Computed values

1. Mn12Al14Pb3 (No. 123): DFT (r2SCAN) density 5.88 g/cm³, energy above competing phases 44 meV/atom, cohesive energy 3.60 eV/atom, states at Fermi level 0.45 per eV per atom
2. Ti6TaPd9 (P4/mmm): DFT (r2SCAN) formation energy -0.6 eV/atom
3. TlIn5Hf2(BO3)8 (No. 148): DFT (r2SCAN) volume 11 Å³/atom
4. strontium orthoborate (No. 167): the study of doping limits (r2SCAN, against HSE06's band edges) p-type doping limit above the valence-band top 0.53 eV, n-type doping limit below the conduction-band bottom 0.77 eV